formula  space group  theory  result
cubic BSb  -  DFT-HSE06  calculated direct gap E_g^dir 3.58 eV; bandgap calculated with spin–orbit coupling (SOC) 1.11 eV; mass per unit volume 6.17 g/cm^3; energy relative to competing phases 300 meV per atom
In₅Al₇N₇  P3m1, #156  DFT-r2SCAN  enthalpy of formation -1.15 eV/atom